Mg,Nb-codoped polar orthorhombic ZrO2 (Pca2₁) with 3.12% Mg and 6.25% Nb on the cation sites, zero pressure, single Zr29Nb2MgO64 SQS realization, uniform (no nucleation or domain walls) switching via Pbcm with through-plane O displacement past the cations by r2SCAN+rVV10 (remark: not checked against measurements) => polarization switching barrier 123.7 meV per formula unit, E_reversed − E_initial (dopants fixed in place) -1.6 meV per formula unit, P_sp (half the switching charge along c) 67.4 μC/cm²
Int2 of Al-N bond oxidation by Br2(aq) in Al(OH)2(H2O)-NH2, a cluster model of AlN, 3 further explicit waters, etchant at 1 mol/L, multistep oxidation; at this point: with the bond whole and no new group other than water on the metal after the oxidant has split by ωB97M-V/SMD//B3LYP-D4 => Wiberg bond index (WBI) for the Al-N bond to the departing group 0.32, intrinsic atomic orbital (IAO) charge on the Al center 1.49 e, charge of the departing N atom in the intrinsic atomic orbital basis -0.68 e
rutile SnO2 in P42/mnm, tetragonal, Os on the Sn site (Os_{Sn}), lowest-energy configuration for each charge state by HSE06 (remark: the supercell may bias an open shell's anisotropy; not checked against measurements) => ΔE_form at ε_vol = -1.5% (hydrostatic), q = +1, E_F at VBM -88 meV, ΔE_form at ε_vol = +1.5% (hydrostatic), q = +1, E_F at VBM 84 meV, change in defect formation energy at -2% biaxial strain in the (001) plane for charge state +1, with the Fermi level at the VBM -160 meV, change in defect formation energy at +2% biaxial strain in the (001) plane for charge state +1, with the Fermi level at the VBM 128 meV, ΔE^f (q = +1, E_F = E_v, σ ∥ [100], ε = -1%) -18 meV, ΔE^f (q = +1, E_F = E_v, σ ∥ [100], ε = +1%) 13 meV
Cl-modified Mo(100) (10.1 Cl nm⁻² added to the bare surface), recoil ejection of Cl from the surface, T = 0 K, cell area A = 0.79 nm², outward recoil ⊥ surface, outermost Cl bound to 2 substrate Mo atoms by r2SCAN => mean Cl-Mo bond length between it and the substrate before the kick 2.44 Å, Bader charge on the kicked Cl atom before the kick -0.50 e, mean Bader charge on the bonded Mo neighbors before the kick 0.45 e
the reaction TiBr4* → TiBr3* + Br* on Al-terminated γ-TiAl(110) precovered with 8.8 CH3 per nm², 1.37 nm² cell by harmonic transition-state theory on RPBE//rev-vdW-DF2 (remark: the surface itself rearranges; counts from the reactant's rearranged layer; the top may be too high, as its layer is in a higher form than the reactant's; the search may have missed a lower arrangement of the layer; may include a further rebuilding of the surface; the layer is metastable; only an estimate, as no saddle converged; may be too fast, as any rise to the separated fragments isn't counted) => decadic logarithm of the reactive sticking coefficient at 300 °C in the absence of blocking by the layer -18.4
gaseous Rh(N(CH3)2)Cl2 by PBE0-D3(BJ)//ωB97X-D3(BJ) (remark: a ground state's spin is unsure) => singlet–triplet gap (E_S − E_T) -1.5 kJ/mol
(101) surface of α-cristobalite SiO2 with 4.9 Q³ silanols/nm², gain peak (mostly the O-H stretch of hydrogen-bonded OH bonded to Si; the lower in wavenumber of 2 such) in the infrared difference spectrum (after less before, reacting groups only, field normal to the surface, 20 cm-1 line width) of the step Si-O-H* + HfCl4 → Si-O-HfCl3* + HCl (earlier: SiCl4 binds at O-H and loses Cl as HCl, then H2O replaces the grafted group's Cl with OH, releasing HCl (three times)), 1.6 nm² surface cell by r2SCAN+rVV10 (remark: such values missed their lab check in r2SCAN+rVV10; the product may have lower forms) => harmonic vibrational frequency 3368 cm⁻¹
clean Ta-terminated θ-TaN(0001), etch step CF4(g) → CF3 (on 3 Ta) + F (on 3 Ta) (CF4 breaking its C-F bond), 0.89 nm² supercell by transition-state theory on RPBE//r2SCAN+rVV10 (remark: not checked against measurements; a structure isn't fully relaxed; its electronic state is in doubt; the surface is metastable, as it has a lower form) => log10 of the reaction rate per free site (s⁻¹) from the gas at 1 Torr and 25 °C -22.1, log10 of the reaction rate per free site (s⁻¹) from the gas at 1 Torr and 250 °C -11.2, log10 of the reaction rate per free site (s⁻¹) from the gas at 1 Torr and 600 °C -5.2
monoclinic Al7BN8 in Cm, monoclinic, Nb on the B site (Nb_{B}), ordered alloy by r2SCAN with HSE06 band edges (remark: the carriers may be the host's own; a charge may not be stable) => lowest thermodynamically stable charge state -1 e
amorphous In-Zn oxide (In:Zn = 2:1), In atom (bonded to 5 O; 2.97 Å from the defect) at an O vacancy holding one H (charge -1; as H on metal; the missing O was bonded to 3 In; nearest metals In at 1.7 Å, In at 2.3 Å, In at 2.5 Å, In at 3.0 Å and In at 3.0 Å) by LAK on r2SCAN geometries (remark: such values missed their lab check, which had only other elements; a learned potential made the glass; the structure isn't a minimum in HSE06; it may ionize in a larger cell; metals trap two of the electrons, and in HSE06 such forms are almost never as stable as charge +1) => C_Q (e²qQ/h) of ¹¹⁵In 126 MHz
a shorted capacitor of wurtzite AlN (0001) between Ru(0001) electrodes, 8 cation planes thick, hcp Ru strained to fit the film, abrupt single-domain model, with 1 N added for each outermost cation at its top interface by RPBE on r2SCAN+rVV10 geometries (remark: not checked against measurements; such voltages were far off in lab checks, mostly with the wrong sign) => built-in potential V_bi (n-type Schottky barrier at the top electrode minus that at the bottom, at D = 0) 0.08 V
Si0.5Ge0.5(100)-(2×1), with one H on each dimer atom, after adsorbing 3.3 HF per nm², 1.23 nm² cell by r2SCAN+rVV10 (remark: a rebuilt layer, which a real surface needn't reach; one random arrangement of the alloy) => Bader charge state (average net charge) of newly added H attached to 1 Si -0.67 e, mean H-Si bond length for added hydrogen bonded to 1 Si 1.485 Å
a-In–Ga–Zn–O with cation ratio In:Ga:Zn = 1:2:1, Ga atom (bonded to 4 O; 2.37 Å from the defect) at interstitial H (charge -1; as a hydroxyl; nearest metals Ga at 2.4 Å, Zn at 2.6 Å, In at 3.0 Å, Ga at 3.1 Å and Ga at 3.5 Å) by LAK on r2SCAN geometries (remark: such values missed their lab check; a learned potential made the glass; it may ionize in a larger cell; metals trap two of the electrons, and in HSE06 such forms are almost never as stable as charge +1) => gallium-71 quadrupolar coupling C_Q -13.4 MHz
GaN, B on the Ga site next to a vacancy on the N sublattice (B_{Ga}–V_{N}), charge +1, C3v symmetry, local vibrational mode: the 4th highest of 5, in a phonon gap by r2SCAN (remark: its lab check passed, but had no case like this) => change in harmonic wavenumber when the defect's boron-11 atom is replaced by boron-10 5.1 cm⁻¹
Si2N2O in Cmc21, O on N's site, net spin 1 μB at charge -2 and 0 μB at charge -3 by HSE06 (remark: one charge is never the lowest (negative U); one vibration describes it poorly; such values missed their lab check) => S (q = -2, from the q = -3 geometry) 34, energy of the effective phonon mode at charge -2, 1D configuration coordinate for the -2/-3 transition 48 meV, S (q = -3, from the q = -2 geometry) 41, energy of the effective phonon mode at charge -3, 1D configuration coordinate for the -2/-3 transition 27 meV, luminescence band width at 0 K for capture of a hole by the defect with charge -3 0.52 eV
amorphous In-Ga-Zn oxide (In:Ga:Zn = 5:1:6), In atom (bonded to 5 O; 3.56 Å from the defect) at an O vacancy holding one H (charge -1; as H on metal; the missing O was bonded to 2 In and 1 Ga; nearest metals Ga at 1.6 Å, In at 1.7 Å, In at 2.4 Å, Zn at 3.3 Å and Zn at 3.7 Å) by r2SCAN (remark: such values missed their lab check, which had only other elements; a learned potential made the glass; it may ionize in a larger cell; metals trap two of the electrons, and in HSE06 such forms are almost never as stable as charge +1; the sign means little, as η is near 1) => C_Q (e²qQ/h) of ¹¹⁵In -277 MHz, asymmetry η_Q of the quadrupole coupling tensor 0.96